| compound | space group | system | theory | remark | result |
|---|---|---|---|---|---|
| monoclinic HfO2 | P21/c | yttrium at the hafnium position adjacent to yttrium at the hafnium position, charge -1, spin 1/2, about C1 symmetry, nucleus: O with 2 Hf at 2.00 to 2.09 Å and 1 Y at 2.17 Å, 2.82 Å from the atom with the most spin | r2SCAN on HSE06 geometries | a lower, rearranged state exists | ¹⁷O quadrupolar coupling constant CQ 1.54 MHz; integrated spin magnetization in the atom's Voronoi volume 0.041 electrons |
| CaF2 | Fm-3m | N migration by the interstitial mechanism, path: the lowest for long-range travel, charge +1 | r2SCAN | the supercell may bias an open shell's anisotropy; not checked against measurements | dE_m/dε for in-plane biaxial strain, (001) plane (ε > 0 in tension) 5 meV/%; minimum strain derivative of the migration barrier over orientations, uniaxial stress along [110] (tensile strain positive) -20 meV/%; upper limit over orientations of the slope of hopping barrier versus tensile strain, uniaxial loading along [110] 23 meV/% |